N_O defect in a-In-Ga-Zn-O with a cation ratio of In:Ga:Zn = 1:2:1, on the oxygen site formerly bound to gallium at 1.88 Å, zinc at 2.03 and 2.12 Å and indium at 2.32 Å | HISS (remark: a learned potential made the glass; not checked against measurements, and a related check on crystals missed; a single hole may be bound too weakly; one site in one model) | effective U parameter (correlation energy) -0.20 eV
N_O defect in a-In-Ga-Zn-O with a cation ratio of In:Ga:Zn = 4:1:1, O site, originally CN = 3 with r(O–Ga) = 1.85, 1.87 Å and r(O–In) = 2.13 Å | hybrid DFT (HSE06) (remark: a learned potential made the glass; not checked against measurements, and a related check on crystals missed; a single hole may be bound too weakly; one site in one model) | effective U parameter (correlation energy) 0.79 eV
oxygen vacancy close to the interface between amorphous Al₂O₃ and (2̄01) β-Ga₂O₃, within a-Al₂O₃, 4.4 Å beyond interface 2, first shell of 3 Al | DFT (r2SCAN) (remark: one site in one model; a nearby site is lower; a lower state of another sort isn't counted; a lower structure may be missing; the same calculation in HSE06 missed its lab check) | Hubbard U of the defect level, U_eff, with q = +1 as the middle charge state 0.64 eV
near-interface Si vacancy in a pseudomorphic Si₀.₇₅Ge₀.₂₅/Si(001) heterostructure, 7.5 Å on the Si side of interface 1, site bonded to 4 Si atoms | HISS (remark: one site in one model; the same calculation in HSE06 missed its lab check) | Hubbard U of the defect level, U_eff, with q = +1 as the middle charge state 0.29 eV | Hubbard U of the defect level, U_eff, with q = 0 as the middle charge state 0.42 eV | Hubbard U of the defect level, U_eff, with q = -1 as the middle charge state 0.33 eV
oxygen interstitial defect in amorphous In-Ga-Zn oxide of metal composition In:Ga:Zn = 3:1:2, site hosting a peroxide anion at net defect charge 0, cation–O distances 1.89 Å (Ga) and 2.25 Å (In) for one atom, 2.29 and 2.31 Å (both In) for the other | HISS (remark: a learned potential made the glass; not checked against measurements, and a related check on crystals missed; a single hole may be bound too weakly; one site in one model; a lower form of another sort isn't counted) | effective U parameter (correlation energy) -2.04 eV
N on O's site in amorphous Ga-Zn oxide (Ga:Zn = 2:1), at an O site originally bonded to Ga at 1.85 Å, Ga at 1.92 Å, Zn at 2.20 Å, Zn at 2.24 Å | HSE06 (relaxed in HSE06) (remark: a learned potential made the glass; not checked against measurements, and a related check on crystals missed; one site in one model; may include the glass's own relaxation) | effective U parameter (correlation energy) 0.18 eV
interstitial H near the a-Al₂O₃/a-In₃GaZn₂O₈ interface, 3.2 Å from interface 1 in a-Al₂O₃, bonded to 1 O for q = +1 and to 3 Al for q = -1 | hybrid DFT (HSE06) (remark: one site in one model; this method missed its lab check) | Hubbard U of the defect level, U_eff, with q = 0 as the middle charge state -3.17 eV
Si• with Ge, O and Si back bonds near the interface of HfO₂/SiO₂ on Si₀.₅Ge₀.₅(001) coherently strained to Si, 0.4 Å inside Si₀.₅Ge₀.₅ from its lower (001) interface with SiO₂ (interface 4) | hybrid DFT (HSE06) (remark: one site in one model; this method failed its lab check on Si and SiC) | Hubbard U of the defect level, U_eff, with q = 0 as the middle charge state 0.68 eV
N on O's site in amorphous InGaZnO4 of low density (5.24 g/cm³), at an O site originally bonded to Zn at 1.86 Å, Zn at 1.89 Å, In at 2.05 Å | HISS (remark: a learned potential made the glass; not checked against measurements, and a related check on crystals missed; a single hole may be bound too weakly; one site in one model) | effective U parameter (correlation energy) 1.26 eV
O vacancy near the amorphous HfO₂/amorphous Al₂O₃ interface, 1.7 Å from interface 2 in a-HfO₂, coordinated by 1 Al and 2 Hf | DFT (r2SCAN) (remark: one site in one model; includes a wider rearrangement of the stack; the carrier is trapped on other atoms nearby; not converged with the cell's size; the same calculation in HSE06 missed its lab check) | Hubbard U of the defect level, U_eff, with q = 0 as the middle charge state -0.16 eV
N_O defect in a-In-Ga-Zn-O with a cation ratio of In:Ga:Zn = 1:4:1, on a fourfold-coordinated O site with Ga (1.85, 1.90, 2.13 Å) and Zn (2.20 Å) neighbors in the pristine host | HSE06 (relaxed in HSE06) (remark: a learned potential made the glass; not checked against measurements, and a related check on crystals missed; one site in one model; includes a lasting rearrangement of the glass) | effective U parameter (correlation energy) -0.55 eV
In dangling-bond defect (two In–P back bonds, one In–O) in the interfacial region of Al₂O₃ on In-terminated InP(001), 0.4 Å deep in InP, from interface 1 at its cation-terminated top (001) face bordering Al₂O₃ | HISS (remark: one site in one model; includes a wider rearrangement of the stack; the same calculation in HSE06 failed its lab check on Si and SiC) | Hubbard U of the defect level, U_eff, with q = 0 as the middle charge state 0.23 eV